Simulation summary

* CuNiCo₂ (Imm2), under +3.6% shear between [100] and [010]: r²SCAN DOS near E_F (about ±0.2 eV) 0.836 states/eV per atom, mean magnitude of the group velocity on the Fermi surface 3.270 10⁵ m/s, spin polarisation near the Fermi level -67.47 %, largest on-site spin moment 1.893 Bohr magnetons